1. 9R-barium metasilicate: HSE06 computed smallest valence-to-conduction band separation at the same k-point 5.69 eV, density 6.03 g/cm3, energy above the convex hull of competing phases 284 meV atom⁻¹ [lab value: BaSiO3 (P212121): density = 4.4 g/cm³]
2. Rb2PtC2 [P-3m1]: HSE06 computed smallest valence-to-conduction band separation at the same k-point 1.82 eV, density 4.86 g/cm3, energy above the convex hull of competing phases -16 meV atom⁻¹
3. Bi2InTaO7 [Imma]: r2SCAN computed smallest valence-to-conduction band separation at the same k-point 2.53 eV [lab value: Bi2InTaO7 (Fd-3m): band gap = 2.81 eV]
4. alpha-PbO2-type zinc difluoride: HSE06 computed smallest valence-to-conduction band separation at the same k-point 6.28 eV [lab value: ZnF2 (P42/mnm): band gap = 7.0 eV]
5. wurtzite AlN [P63mc]: HSE06+D3 computed smallest valence-to-conduction band separation at the same k-point 5.83 eV, density 3.36 g/cm3, energy above the convex hull of competing phases -1569 meV atom⁻¹ [lab value: band gap = 6.2 eV (wurtzite, 300 K, direct), density = 3.26 g/cm³ (2H)]
6. Ca<sub>3</sub>Ge<sub>3</sub>V<sub>2</sub>O<sub>12</sub> garnet: HSE06 computed smallest valence-to-conduction band separation at the same k-point 3.29 eV, computed electronic band gap E<sub>g</sub> with SOC included 3.29 eV
7. CdBeGe<sub>2</sub>P<sub>4</sub> [I-4]: r2SCAN+rVV10 computed smallest valence-to-conduction band separation at the same k-point 1.53 eV
8. InAsSe<sub>3</sub> [Cmc2<sub>1</sub>]: HSE06+D3 computed smallest valence-to-conduction band separation at the same k-point 1.67 eV, density 6.08 g/cm3, energy above the convex hull of competing phases -12 meV atom⁻¹
9. Sr5Bi2O2 [P4/mmm]: HSE06 computed smallest valence-to-conduction band separation at the same k-point 1.19 eV
10. SnCuTb<sub>3</sub>Se<sub>7</sub> [P6<sub>3</sub>]: HSE06 (remark: 4f levels left out) computed smallest valence-to-conduction band separation at the same k-point 1.97 eV
11. silicon oxide phosphate [R-3]: HSE06 computed smallest valence-to-conduction band separation at the same k-point 7.89 eV
12. Ca2Sb2O7 [Fd-3m]: HSE06 computed smallest valence-to-conduction band separation at the same k-point 1.44 eV
13. AgZn2AlTe4 [I-42m]: r2SCAN+rVV10 computed smallest valence-to-conduction band separation at the same k-point 1.62 eV
14. Y$_{6}$MnSi$_{2}$S$_{14}$ [P3, no. 143]: HSE06 computed smallest valence-to-conduction band separation at the same k-point 2.59 eV
15. Dy2MgTiO6 [P21/c]: HSE06 (remark: 4f levels left out) computed smallest valence-to-conduction band separation at the same k-point 5.14 eV, computed electronic band gap E<sub>g</sub> with SOC included 4.97 eV
16. Ga<sub>2</sub>Mg<sub>2</sub>CaN<sub>4</sub> [Cm]: HSE06 computed smallest valence-to-conduction band separation at the same k-point 2.87 eV, density 4.20 g/cm3, energy above the convex hull of competing phases 14 meV atom⁻¹